Calculated properties

formula	space group	functional	E_f [eV per atom]
TiPdSi	#62	DFT (r2SCAN)	-0.88